Calculated properties

Within r2SCAN+rVV10, a (001)-oriented monoclinic MgAl(HPO4)(PO4)·2H2O surface in P2_1, no. 4 is found to have an ionization energy of 8.07 eV.
A (11-20)-oriented surface of rhombohedral La(HCO2)3 (lanthanum formate) in R3m, no. 160 was studied in DFT-r2SCAN, where its ionization energy equals 6.99 eV.
a (11-20)-oriented rhombohedral Bi3ErO6 surface in R-3, no. 148 was studied in DFT-r2SCAN (remark: 4f levels left out), where its ionization energy equals 4.78 eV.
Within DFT-r2SCAN, a (1-11)-oriented monoclinic Bi5Fe2O12 surface in C2/m, no. 12 is found to have an ionization energy of 5.32 eV.
a (12-1)-oriented monoclinic Hf7N16Sr8Zr surface in C2/m, no. 12 was studied in DFT-r2SCAN, where its ionization energy equals 2.92 eV.
a (11-20)-oriented rhombohedral BaCs4I6 surface in R-3c, no. 167 was studied in r2SCAN+rVV10, where its ionization energy equals 5.69 eV.
Within r2SCAN+rVV10, a (001)-oriented triclinic BiP5 surface in P-1, no. 2 is found to have an ionization energy of 4.55 eV.
The (110) surface of In2Si2O7 in C2/m was studied in r2SCAN+rVV10, where its ionization energy equals 7.61 eV.
Within r2SCAN+rVV10, a (010)-oriented orthorhombic lithium thiogallate surface is found to have an ionization energy of 6.60 eV.
a (10-10)-oriented hexagonal CuGeLa3S7 surface in P6_3, no. 173 was studied in DFT-r2SCAN, where its ionization energy equals 5.65 eV.
Within DFT-r2SCAN, a (010)-oriented monoclinic CaFeLaO6Sn surface in Pc, no. 7 is found to have an ionization energy of 5.45 eV.
Within DFT-r2SCAN, a (11-20)-oriented rhombohedral Ca3CoO6Sc surface in R-3c, no. 167 (spin-restricted) is found to have an ionization energy of 3.40 eV.
The (102) surface of GaBP2 in I-42d was studied in DFT-r2SCAN, where its ionization energy equals 5.61 eV.
a (102)-oriented tetragonal As4Ga2SiZn surface in I-42m, no. 121 was studied in r2SCAN+rVV10, where its ionization energy equals 5.22 eV.
Within r2SCAN+rVV10, the (11-20) surface of GaAlSbAs in R3m is found to have an ionization energy of 5.04 eV.
The (100) surface of LuAcO3 in Pnma was studied in DFT-r2SCAN, where its ionization energy equals 5.20 eV.
Within r2SCAN+rVV10, a (01-2)-oriented triclinic F5LiSi surface in P-1, no. 2 is found to have an ionization energy of 9.18 eV.
a (0001)-oriented rhombohedral O6Pd3PtRb2 surface in R-3m, no. 166 was studied in DFT-r2SCAN, where its ionization energy equals 0.71 eV.
Within r2SCAN+U, a (010)-oriented triclinic AgFeO7V2 surface in P-1, no. 2 is found to have an ionization energy of 6.57 eV.
Within r2SCAN+rVV10, a (10-10)-oriented surface of InN (indium nitride) is found to have an ionization energy of 5.27 eV.
A (010)-oriented surface of orthorhombic CuCrO4 (copper(II) chromate) in Cmcm, no. 63 was studied in DFT-r2SCAN, where its ionization energy equals 7.99 eV.
Within r2SCAN+rVV10, a (112)-oriented triclinic BaBiCeO6Sr surface in P-1, no. 2 is found to have an ionization energy of 5.09 eV.
Within DFT-r2SCAN, a (010)-oriented orthorhombic CFLaN2 surface in Cmcm, no. 63 is found to have an ionization energy of 6.12 eV.
Within r2SCAN+rVV10, a (100)-oriented monoclinic SSiTe surface in P2_1/c, no. 14 is found to have an ionization energy of 5.76 eV.
The (110) surface of CuMgInTe3 in I-42d was studied in r2SCAN+rVV10, where its ionization energy equals 5.12 eV.
a (010)-oriented monoclinic Al3N4Y surface in Cm, no. 8 was studied in DFT (LDA), where its ionization energy equals 4.39 eV.
a (100)-oriented melilite-type Be2GeO7Y2 surface was studied in DFT-r2SCAN, where its ionization energy equals 6.21 eV.
Within DFT-r2SCAN, a (110)-oriented orthorhombic B3KO9Sr4 surface in Ama2, no. 40 is found to have an ionization energy of 3.40 eV.
The (100) surface of pyrite-type GeN2 in Pa-3 was studied in DFT-r2SCAN, where its ionization energy equals 5.17 eV.
The (0001) surface of MgBr2 in R-3m was studied in r2SCAN+rVV10, where its ionization energy equals 7.73 eV.
Within DFT-r2SCAN, a (10-14)-oriented rhombohedral PbSnTe2 surface in R-3m, no. 166 is found to have an ionization energy of 4.48 eV.
a (100)-oriented monoclinic Ba2Ir3O8 surface in C2/m, no. 12 was studied in DFT-r2SCAN, where its ionization energy equals 1.64 eV.